rhombohedral LiGe₃As₃ [R3m] / r2SCAN+rVV10 / hyperbolic window width ΔE 0.00 eV / CIELAB chroma 6 / perceptual lightness L* 74 / a* (+ red, − green) -6 / colour coordinate b* -1 / smallest eigenvalue of the plasma frequency tensor 2.05 eV
cubic Y₄BiTe₃ [Pm-3m] / DFT (r2SCAN) / hyperbolic window width ΔE 0.00 eV / CIELAB chroma 8 / perceptual lightness L* 53 / a* (+ red, − green) -2 / colour coordinate b* -8 / smallest eigenvalue of the plasma frequency tensor 4.83 eV
hexagonal Ta₃S₄ [P6₃/m] / DFT (r2SCAN) / hyperbolic window width ΔE 0.08 eV / CIELAB chroma 1 / perceptual lightness L* 71 / a* (+ red, − green) 0.00 / colour coordinate b* 1 / smallest eigenvalue of the plasma frequency tensor 0.97 eV
tetragonal Ca₄MnGe [P4/nmm] / DFT (r2SCAN) / hyperbolic window width ΔE 0.00 eV / CIELAB chroma 7 / perceptual lightness L* 72 / a* (+ red, − green) -6 / colour coordinate b* 4 / smallest eigenvalue of the plasma frequency tensor 0.75 eV